Within PBE, CaMgTa2N4 (I-4m2) (under biaxial strain of -0.75% in the (001) plane) is found to have a cell parameter a of 4.409 angstrom, a lattice parameter c of 9.103 angstrom, a ρ of 9.054 g/cm^3, a mean distance to the closest neighbouring atom of 2.199 angstrom, a min. Mg–1NN distance of 2.206 angstrom and a maximum distance from Mg to its first-shell neighbors of 2.320 angstrom.
Within r2SCAN, ScTaO4 (Cmc21) (under 10 GPa pressure) is found to have a cell parameter a of 3.704 angstrom, a lattice constant b of 14.95 angstrom, a lattice parameter c of 5.093 angstrom, a ρ of 6.828 g/cm^3, a mean distance to the closest neighbouring atom of 1.933 angstrom and a min. Sc–1NN distance of 2.035 angstrom.
MnMo3P4 (P-6m2) (at 7.5 GPa) was studied in PBEsol, where its cell parameter a equals 3.155 angstrom, its lattice parameter c equals 12.12 angstrom, its ρ equals 7.418 g/cm^3, its mean distance to the closest neighbouring atom equals 2.345 angstrom, its min. Mn–1NN distance equals 2.232 angstrom and its maximum distance from Mn to its first-shell neighbors equals 2.232 angstrom.
Mn3Fe2RuAs3 (Amm2) (+0.8% uniaxial strain along [100]) was studied in PBE, where its cell parameter a equals 3.490 angstrom, its lattice constant b equals 10.97 angstrom, its lattice parameter c equals 6.448 angstrom, its ρ equals 8.100 g/cm^3, its mean distance to the closest neighbouring atom equals 2.442 angstrom and its min. Mn–1NN distance equals 2.509 angstrom.
periclase (MgO) (under biaxial strain of -1.5% in the (111) plane) was studied in PBEsol, where its cell parameter a equals 4.175 angstrom, its ρ equals 3.679 g/cm^3, its mean distance to the closest neighbouring atom equals 2.088 angstrom, its min. Mg–1NN distance equals 2.088 angstrom, its maximum distance from Mg to its first-shell neighbors equals 2.088 angstrom and its lattice strain perpendicular to the (111) planes equals 0.537 %. Experiment gives unstrained MgO (periclase, Fm-3m) a density of 3.6 g/cm³ (298 K). Experiment gives unstrained MgO (rock salt, Fm-3m) a = 4.211 Å.
ThNi2Ge2 (I4/mmm) (under biaxial strain of +1.5% in the (001) plane) was studied in r2SCAN, where its cell parameter a equals 4.226 angstrom, its lattice parameter c equals 9.533 angstrom, its ρ equals 9.650 g/cm^3, its mean distance to the closest neighbouring atom equals 2.543 angstrom, its min. Th–1NN distance equals 3.185 angstrom and its maximum distance from Th to its first-shell neighbors equals 3.484 angstrom. When unstrained ThNi2Ge2 (ThCr2Si2 type, I4/mmm) is measured, a = 4.161, c = 9.677 Å.
Within PBEsol, In2Ga2PAs3 (R3m) is found to have a cell parameter a of 4.117 angstrom, a lattice parameter c of 40.47 angstrom, a ρ of 5.240 g/cm^3 and a mean distance to the closest neighbouring atom of 2.488 angstrom.
TiVO4 (P-421m) was studied in PBEsol, where its cell parameter a equals 4.558 angstrom, its lattice parameter c equals 5.764 angstrom, its ρ equals 4.515 g/cm^3, its mean distance to the closest neighbouring atom equals 1.893 angstrom, its min. Ti–1NN distance equals 1.919 angstrom and its maximum distance from Ti to its first-shell neighbors equals 1.985 angstrom.